When SiMe3(NHSiMe3) adsorbed on bare Co(0001) (coverage 0.68 per nm², reacted: split into Si2C5H16N (on Co) and CH3 (on Co), 1 Si-C bond opened) is calculated with rev-vdW-DF2 (remark: the same calculation in r2SCAN+rVV10 missed its lab check; other products may be lower), the reactive adsorption energy from the gas (negative if exothermic) is -1.50 eV.
We ran r2SCAN-D4//ωB97X-D3(BJ) on the gas-phase dissociative ionization e⁻ + RuO(OH)2 → RuO(OH) + OH⁺ + 2 e⁻ (remark: not checked against measurements; a ground state's spin is unsure) and found that its thermochemical threshold at 0 K is 16.79 eV.
When the gas-phase reaction Hf(N(CH3)2)4 → HfH(N(CH3)2)3 + CH3NCH2 is calculated with r2SCAN+rVV10//PBE0-D3(BJ) (remark: the same calculation in ωB97M-V missed its lab check on main-group barriers; the saddle lies below the separated products), the ΔH‡ at 298 K for one step is 169.7 kJ mol⁻¹.
When a Zn atom (with a share of the trapped electrons; neighbours O at 2.04, 2.11, 2.29 and 2.44 Å; nearest metal Ga at 2.44 Å; 5.19 Å from the defect) at an O vacancy holding one H (charge -1; as H on metal; the missing O was bonded to 2 Ga and 1 Zn; nearest metals Ga at 1.8 Å, Zn at 1.9 Å, Ga at 2.7 Å, Ga at 3.1 Å and Ga at 3.4 Å) in amorphous In-Ga-Zn oxide (In:Ga:Zn = 1:1:4) is calculated with r²SCAN (remark: not checked against measurements; a learned potential made the glass; it may ionize in a larger cell; metals trap two of the electrons, and in HSE06 such forms are almost never as stable as charge +1; without the cell's charged background, about 0.2 eV higher per unit of positive charge; with the core hole its sign may differ), the initial-state Zn 1s core-level shift (CLS) from the mean Zn binding energy in the defect-free film is 0.46 eV and the ΔEB(Zn 1s, initial state) with respect to the same site in the defect-free cell is 0.16 eV.
We ran r2SCAN molecular dynamics on a recoiling O atom in HfO2 (monoclinic baddeleyite structure, axes a < b < c, β = 99°, bonded to 4 Hf, 192-atom cell at 0 K, kicked along [0.99 -1 -0.94], 71° from pointing at a bonded neighbour, on a line that passes 0.1 Å from the O atom 3.6 Å ahead, one trajectory after a recoil of 14.3 eV) (remark: may be off, as a trajectory didn't conserve energy well) and found that its potential energy relative to the perfect crystal at 29.58 fs is 10.35 eV, its potential energy relative to the perfect crystal at 42.85 fs is 10.63 eV, its potential energy relative to the perfect crystal at 62.94 fs is 11.63 eV, its potential energy relative to the perfect crystal at 92.5 fs is 9.74 eV, its potential energy relative to the perfect crystal at 141.25 fs is 9.78 eV and its potential energy relative to the perfect crystal at 208.75 fs is 9.42 eV.
We ran ωB97M-V//ωB97X-D3(BJ) on the gas-phase dissociation Ir(acac)(C4H6)⁻ → Ir(C4H6)⁻ + acac (acac: acetylacetonato, ligand: butadiene) (remark: not checked against measurements) and found that its fragmentation energy at 0 K is 4.25 eV.
We ran PBEsol on P_Si in C11b molybdenum disilicide (remark: not checked against measurements) and found that its defect relaxation volume is -0.8 Å3, its rate of change of formation energy with (001) in-plane biaxial tensile strain is -22 meV/% and its strain coefficient of the formation energy for uniaxial stress along [100], tension positive is -8 meV/%.
We ran r²SCAN on a Ga atom (bonded to 4 O; 3.28 Å from the defect) at interstitial H (charge -1; as H on metal; nearest metals Ga at 1.6 Å, Zn at 2.9 Å, Ga at 3.2 Å, In at 3.2 Å and Ga at 3.3 Å) in amorphous-phase InGaZnO₄ (remark: such values missed their lab check; a learned potential made the glass; usually not the lowest form at this charge) and found that its ⁷¹Ga QCC (C_Q) is 22.1 MHz and its asymmetry parameter η of the electric field gradient tensor is 0.40.
We ran r2SCAN+rVV10 on the reaction Hf(NMe2)4 → Hf(NMe2)3* + NMe2* (Hf(NMe2)4 = tetrakis(dimethylamido)hafnium) at a full inhibitor layer of benzaldehyde (bound by benzaldehyde → C7H5O* + ½ H2; 2.0 per nm²) on bare W(110) (1.48 nm² cell) (remark: not checked against measurements; the inhibitors move aside, over an unknown barrier) and found that its ΔEr for forming the adsorbed products from the non-interacting reactants is -1.83 eV.
We ran LDA on polar Pca2₁ HfO₂ containing Sr on 3.12% of cation sites together with compensating O-site vacancies on 1.56% of O sites (clamped to the polar phase's (111) plane at -2% biaxial strain, in its own lowest orientation, one quasi-random Hf31SrO63 cell) (remark: not checked against measurements) and found that its shortest edge length of the pseudo-cubic unit cell is 4.947 Å, its intermediate pseudo-cubic cell parameter is 4.986 Å and its pseudocubic long-axis length is 5.150 Å.
We ran HSE06 on r2SCAN geometries on the 72 Ga atoms in amorphous-phase Ga₂O₃ (defect-free, quenched sample 1) (remark: such values missed their lab check; a learned potential made the glass) and found that its average magnitude of the ⁷¹Ga quadrupole coupling constant C_Q over all Ga atoms is 16.6 MHz, its mean absolute ⁷¹Ga quadrupolar coupling constant C_Q over the 33 sites coordinated by 4 O atoms is 17.4 MHz, its mean absolute ⁷¹Ga quadrupolar coupling constant C_Q over the 34 sites coordinated by 5 O atoms is 16.2 MHz and its mean absolute ⁷¹Ga quadrupolar coupling constant C_Q over the 5 sites coordinated by 6 O atoms is 14.8 MHz.
When CH₃CHC on the Si/Ti-terminated C54 TiSi₂(131) surface (a < b < c setting) is calculated with r2SCAN+rVV10//rev-vdW-DF2 (remark: the same calculation in rev-vdW-DF2 missed its lab check), the reaction energy of formation from gaseous CH₄ and gaseous H₂ is 2.52 eV.